ordered Cd0.5Zn0.5O (R-3m) / AM05 (remark: doubtful) / N(E) within ~0.2 eV of EF: 0.014 states/eV per atom
ZrNb3Al2C2 (P3m1), at 6 GPa / SCAN / N(E) within ~0.2 eV of EF: 0.355 states/eV per atom
Co2ZrSi2 (cobalt zirconium silicide) (I4/mmm), under uniaxial strain of -1.5% in the [110] direction / WC / N(E) within ~0.2 eV of EF: 0.479 states/eV per atom
CoAg (R-3m) / PBEsol / N(E) within ~0.2 eV of EF: 1.102 states/eV per atom / mean magnitude of the group velocity on the Fermi surface: 3.303 10⁵ m/s / spin polarisation near the Fermi level: -73.03 % / maximum site-projected spin moment: 1.839 μB
VNb2CN2 (P-3m1) / LDA (VWN) / N(E) within ~0.2 eV of EF: 0.620 states/eV per atom / maximum site-projected spin moment: 0.000 μB
Nb2S5 (niobium sulfide) (I4/mmm) / PBEsol / N(E) within ~0.2 eV of EF: 0.443 states/eV per atom
ordered Sn0.25Ge0.75 (P-4m2) / WC / N(E) within ~0.2 eV of EF: 0.057 states/eV per atom
TaMo4CN4 (P-6m2) / PBE / N(E) within ~0.2 eV of EF: 0.421 states/eV per atom
La-Co-Cu compound La2Co3Cu3 (Pmmm), (001) in-plane biaxial strain of +2.4% / PBEsol (remark: doubtful) / N(E) within ~0.2 eV of EF: 0.685 states/eV per atom
tungsten phosphide (WP) (Fm-3m) / PBEsol / N(E) within ~0.2 eV of EF: 1.005 states/eV per atom / relative energy E_rel vs. the WC-type polymorph: 830.1 meV atom⁻¹
Sc-Cu compound ScCu2 (I4/mmm) / r2SCAN / N(E) within ~0.2 eV of EF: 0.357 states/eV per atom / mean magnitude of the group velocity on the Fermi surface: 5.331 10⁵ m/s
Mn2AsP2 (P63/mmc) / r2SCAN+rVV10 / N(E) within ~0.2 eV of EF: 0.697 states/eV per atom
B19 TiPt (Pmma), fixed MoPt cell / PBE / N(E) within ~0.2 eV of EF: 0.973 states/eV per atom / mean magnitude of the group velocity on the Fermi surface: 3.381 10⁵ m/s
Ag-In-Au-Sn compound AgInAu2Sn (P3m1) / r2SCAN / N(E) within ~0.2 eV of EF: 0.326 states/eV per atom
Ru-Co-Al compound RuCoAl2 (P21), (100) in-plane biaxial strain of +3% / LDA / N(E) within ~0.2 eV of EF: 0.834 states/eV per atom / strain energy: 21.34 meV atom⁻¹ / average in-plane normal stress (+ tensile, − compressive): 8.624 GPa
Sn2SiGe3 (P3m1) / PBE (remark: doubtful) / N(E) within ~0.2 eV of EF: 0.043 states/eV per atom